First-principles data

- Ga2MnMg6, (10-10)-oriented film, ca. 14 Å thick, in the ordered crystal's own setting, outermost Ga sites occupied by Al: BEEF-vdW density of states within about 0.2 eV of the Fermi energy 0.625 states/eV per atom, spin polarization near the Fermi level -38.27 %, maximum local spin moment 3.375 μ_B
- PtVHf2(110) surface (No. 123), film 9.2 angstroms in thickness: optB86b-vdW density of states within about 0.2 eV of the Fermi energy 1.179 states/eV per atom, spin polarization near the Fermi level 3.32 %, maximum local spin moment 1.808 μ_B
- GeSc2Te4 (I-4m2), (100) surface, 8.7 Å film: DFT-HSE06 ionisation energy 5.0 eV
- MoSc5N6 (No. 12): DFT-r2SCAN formation enthalpy -1.9 eV per atom
- CrRh6Ga (P4/mmm), neutral Ga-on-Rh antisite (next to 4 Ga and 8 Rh), 32-atom cell: DFT-r2SCAN density of states within about 0.4 eV of the Fermi energy 0.886 states/eV per atom, spin polarization near the Fermi level 18.65 %, total spin moment per cell 4.633 μ_B, maximum local spin moment 2.350 μ_B
- tetragonal TiPbO3 (No. 99), phosphorus-for-titanium substitution, on 1 of 8 sublattice sites: r²SCAN+rVV10 (remark: doubtful: it relaxed to a cell whose proportions differ from the given one's by over 8%) substitutional energy 5.5 eV
- Sn3GeSe4 (Pm), Te substituting for Se (site 1 of 4), 1 in 16: optB88-vdW calculated widest band gap in the vicinity of the Fermi level 0.717 eV, calculated HOMO-LUMO gap 0.717 eV
- AlCoMn2 (No. 216), ruthenium-for-cobalt substitution, on 1 of 8 sublattice sites: r²SCAN+rVV10 substitutional energy -0.3 eV
- RhCo (P-3m1), (10-10) surface, 4.5 Å film: DFT-PBEsol average nearest-neighbor distance 2.423 Å, distance between the top and bottom atomic planes of the slab 3.376 Å, minimum interatomic distance 2.358 Å
- zircon VLuO4(100) surface, film 10.5 angstroms in thickness: DFT-HSE06 average nearest-neighbor distance 1.779 Å, distance between the top and bottom atomic planes of the slab 9.522 Å, minimum interatomic distance 1.642 Å
- ZnCuPt2 (No. 166), neutral zinc-site vacancy, 36-atom supercell, elemental reference states: DFT-r2SCAN (remark: doubtful) formation energy E_f 0.9 eV
- SrI2(010) surface (No. 61), film 15.2 angstroms in thickness: PBEsol+D3(BJ) (remark: doubtful: it includes the strain energy of another functional's geometry) surface formation energy 0.4 J m-2
- CuNiPd6 (No. 12), neutral palladium-site vacancy (next to 3 Cu, 1 Ni and 8 Pd), cell size N_atoms = 32: BEEF-vdW density of states within about 0.4 eV of the Fermi energy 1.401 states/eV per atom, spin polarization near the Fermi level -32.43 %, maximum local spin moment 0.936 μ_B
- Al5InN3P3 (No. 156), neutral interstitial nitrogen, cell size N_atoms = 48: DFT-HSE06 density of states within about 0.4 eV of the Fermi energy 0.109 states/eV per atom
- GaAlLi2Te4 (No. 82): PET-MAD-S 1.6 (machine-learned potential) Voigt–Reuss–Hill shear modulus 14.24 GPa, modulus of elasticity (Hill average) 36.62 GPa, highest zone-center phonon frequency of the computed cell 326.9 cm⁻¹, νH 0.286, vL (polycrystal) 3.325 km/s, polycrystalline transverse sound velocity 1.821 km/s
- PbInClI2 (No. 63): SOGGA electron effective mass m* 0.39 m_0